Calculated properties

Within HSE06 on r2SCAN geometries, cleavage along a (10$\bar{1}$0) plane decorated with Li interstitials in aluminum nitride (AlN) (P6$_{3}$mc) (wurtzite phase, Li areal density 1.62 nm⁻², i.e. 1 per 4 in-plane primitive cells, no net charge, cleavage between atomic layers separated by 1.79 Å, mixed Al/N termination on each side) (remark: not checked against measurements; may depend on the slab's thickness) is found to have a change in the relaxed work of separation per Li atom (its segregation energy from the crystal to the new surface, negative if it embrittles) of -4.68 eV, a relative change in the relaxed work of separation (from the pure crystal's) of -26.0 % and a relaxed work of separation (both faces together) of 3.46 J/m².
Within RPBE on rescaled r2SCAN geometries, decohesion at a (0001) layer of lithium atoms substituting for ruthenium in ruthenium metal (Ru) (P6$_{3}$/mmc) (3.95 Li atoms/nm² (1 per 4 primitive surface cells), charge-neutral supercell, cleaved between atomic layers 2.13 Å apart) (remark: the same calculation in r2SCAN missed its lab check) is found to have a change in the relaxed work of separation per Li atom (its segregation energy from the crystal to the new surface, negative if it embrittles) of -1.17 eV and a relative change in the relaxed work of separation (from the pure crystal's) of -14.9 %.